| formula | system | functional | remark | ¹⁷O C_Q [MHz] |
|---|---|---|---|---|
| InGaZnO₄ in the amorphous state | O atom (bonded to 1 In, 1 Ga and 2 Zn; 2.98 Å from the defect) at interstitial H (charge -1; as H on metal; nearest metals Zn at 1.6 Å, In at 1.9 Å, Zn at 2.6 Å, Ga at 3.0 Å and In at 3.3 Å) | LAK on r2SCAN geometries | such values missed their lab check; a learned potential made the glass; usually not the lowest form at this charge | 2.05 |